Computed values

PET-MAD-S 1.6 (machine-learned potential) predicts that InAgSiSe4 (space group I-4) has an elastic stiffness coefficient c44 of 23.11 GPa, a ν (Hill average) of 0.281, a speed of sound (longitudinal, polycrystalline) of 3.280 km s⁻¹, a S-wave velocity of the polycrystalline material of 1.811 km s⁻¹ and a ΘD (elastic) of 202.8 K.

MACE-MPA-0 (machine-learned potential) predicts that La2Co2SnSi (space group P4mm) has a bulk modulus of 58 GPa.